DFT results

HSE06 hybrid DFT run on Zn3BeS4 (100) in I-42m, tetragonal, 10.5 Å film finished: calculated smallest direct gap = 2.382 eV
GLLB-SC run on ordered Sn0.5Ge0.5Se0.5Te0.5 in R3m, rhombohedral finished: calculated smallest direct gap = 0.782 eV